Calculated properties

PBE0-D4//rev-vdW-DF2 predicts that solid Pr(diglyme)(hfac)3 (molecular crystal, SG P21/c, 4 f.u./primitive cell, disordered structure treated as ordered) (remark: the same calculation in rev-vdW-DF2 missed its lab check on differences between like compounds) has an E_sub (no ZPE or thermal corrections) of 128.6 kJ mol⁻¹, a sublimation enthalpy at 298 K from the static energy with a −2RT correction of 123.6 kJ mol⁻¹ and a D4 dispersion contribution to the static sublimation energy of 140.0 kJ mol⁻¹. r2SCAN+rVV10 gives a shorted capacitor of wurtzite Al0.67Sc0.33N (0001) between Mo(110) electrodes (8 cation planes thick, ordered alloy with zigzag chains of the rarer cation, bcc Mo strained to fit the film, abrupt single-domain model, with Al in place of all the outermost cations at its top interface, polarized toward the top interface, planes counted from the interface that the polarization points away from) (remark: not checked against measurements) a mean QTAIM charge of the cations in cation plane 1 of 2.18 e, a mean QTAIM charge of the cations in cation plane 2 of 2.23 e, a mean QTAIM charge of the cations in cation plane 3 of 2.23 e, a mean QTAIM charge of the cations in cation plane 4 of 2.22 e, a mean QTAIM charge of the cations in cation plane 5 of 2.22 e and a mean QTAIM charge of the cations in cation plane 6 of 2.22 e.